Computed values

r2SCAN run on wurtzite AlN [P63mc], (H_i + Ca_Al) complex, charge +1, C1 symmetry, atom: the defect's H, with 1 N as neighbours finished: largest eigenvalue of the on-site force-constant matrix (all other atoms held fixed) = 38.8 eV/Å², middle eigenvalue of the on-site force-constant matrix with all other atoms held fixed = 3.84 eV/Å², smallest eigenvalue of the on-site force-constant matrix with all other atoms held fixed = 3.41 eV/Å², harmonic ZPE(H) − ZPE(D) = 92 meV
r2SCAN run on hexagonal GaN, (Sc_Ga + Be_Ga) complex, charge 0, Cs symmetry, atom: the defect's Be, with 3 N as neighbours finished: largest eigenvalue of the on-site force-constant matrix (all other atoms held fixed) = 15.9 eV/Å², middle eigenvalue of the on-site force-constant matrix with all other atoms held fixed = 15.0 eV/Å², smallest eigenvalue of the on-site force-constant matrix with all other atoms held fixed = 7.19 eV/Å²
r2SCAN run on corundum (Al2O3), (O_i + Si_Al) complex, charge -3, C1 symmetry, atom: the defect's Si, with 4 O as neighbours (remark: may depend on the cell's size and k-points) finished: largest eigenvalue of the on-site force-constant matrix (all other atoms held fixed) = 33.2 eV/Å², middle eigenvalue of the on-site force-constant matrix with all other atoms held fixed = 27.5 eV/Å², smallest eigenvalue of the on-site force-constant matrix with all other atoms held fixed = 23.2 eV/Å²
r2SCAN run on 2H-WSe2, (H_i + Mo_W) complex, 2H polytype, at the measured lattice, charge 0, C2v symmetry, atom: the defect's H, with 2 W and 1 Mo as neighbours finished: largest eigenvalue of the on-site force-constant matrix (all other atoms held fixed) = 6.50 eV/Å², middle eigenvalue of the on-site force-constant matrix with all other atoms held fixed = 4.61 eV/Å², smallest eigenvalue of the on-site force-constant matrix with all other atoms held fixed = 2.71 eV/Å², harmonic ZPE(H) − ZPE(D) = 60 meV
r2SCAN run on 4H-SiC, (Ti_Si + Si_C) complex, 4H polytype, charge 0, C3v symmetry, atom: the defect's Si, with 3 Si and 1 Ti as neighbours finished: largest eigenvalue of the on-site force-constant matrix (all other atoms held fixed) = 23.2 eV/Å², middle eigenvalue of the on-site force-constant matrix with all other atoms held fixed = 23.0 eV/Å², smallest eigenvalue of the on-site force-constant matrix with all other atoms held fixed = 22.8 eV/Å²
r2SCAN run on hexagonal La2O3 [P-3m1], (O_i + Si_La) complex, charge -1, at a 4-fold site of O, C1 but nearly Cs symmetry, atom: the defect's Si, with 4 O as neighbours (remark: the structure may be metastable in r2SCAN) finished: largest eigenvalue of the on-site force-constant matrix (all other atoms held fixed) = 43.2 eV/Å², middle eigenvalue of the on-site force-constant matrix with all other atoms held fixed = 36.5 eV/Å², smallest eigenvalue of the on-site force-constant matrix with all other atoms held fixed = 36.0 eV/Å²
r2SCAN run on zinc-blende BAs, (H_i + As_B) complex, charge -1, C3v symmetry, atom: the defect's H, with 1 As as neighbours finished: largest eigenvalue of the on-site force-constant matrix (all other atoms held fixed) = 12.7 eV/Å², middle eigenvalue of the on-site force-constant matrix with all other atoms held fixed = 3.52 eV/Å², smallest eigenvalue of the on-site force-constant matrix with all other atoms held fixed = 3.51 eV/Å², harmonic ZPE(H) − ZPE(D) = 69 meV
r2SCAN run on cubic Y2O3, (F_O + Al_Y) complex, charge -1, C1 symmetry, atom: the defect's Al, with 3 O and 3 Y as neighbours (remark: the structure may be metastable in r2SCAN) finished: largest eigenvalue of the on-site force-constant matrix (all other atoms held fixed) = 20.3 eV/Å², middle eigenvalue of the on-site force-constant matrix with all other atoms held fixed = 19.0 eV/Å², smallest eigenvalue of the on-site force-constant matrix with all other atoms held fixed = 12.2 eV/Å²
r2SCAN run on o-HfO2 [Pca21], (Si_Hf + Sc_Hf) complex, charge -2, C1 symmetry, atom: the defect's Si, with 3 O as neighbours finished: largest eigenvalue of the on-site force-constant matrix (all other atoms held fixed) = 30.0 eV/Å², middle eigenvalue of the on-site force-constant matrix with all other atoms held fixed = 27.6 eV/Å², smallest eigenvalue of the on-site force-constant matrix with all other atoms held fixed = 18.7 eV/Å²